DFT results

According to r²SCAN, TaHf3N2 (Cmcm, no. 63) has a net magnetic moment μ of 0.0 Bohr magnetons per atom.
According to r²SCAN+rVV10, Li2K2Te5 (Cmcm, no. 63) has a net magnetic moment μ of 0.0 Bohr magnetons per atom.